DFT results

Formula & Space group & Case & Theory & Remark & Formation energy [eV/atom] \\
\hline
ZrPd5In & P4/mmm & - & DFT-HSE06 & - & -0.8 \\
Lu$_3$Sc$_3$Al$_2$N & Fmm2, No. 42 & - & DFT-PBEsol & - & -0.7 \\
Mg$_2$In$_2$S$_3$Te$_2$ & P$\bar{3}$m1, No. 164 & - & vdW-DF3-opt1 & doubtful: it includes the strain energy of another functional's geometry & -0.9 \\
Cs$_6$BiSbS$_6$ & R3m, No. 160 & - & PET-OMAD-S (machine-learned potential) & - & -0.9 \\
PuZn2 & Fd-3m & - & DFT-r2SCAN & - & -0.3 \\
Ta$_2$RhTe$_6$ & C2/m, No. 12 & - & rVV10 & - & -0.3 \\
AlMo5W3 & Imm2 & - & PET-OMat-S (machine-learned potential) & - & 0.0 \\
Ni$_9$ZnSb$_2$ & I4/mmm, No. 139 & I4/mmm configuration, 67% heteroatomic pairs & DFT-r2SCAN & - & -0.1 \\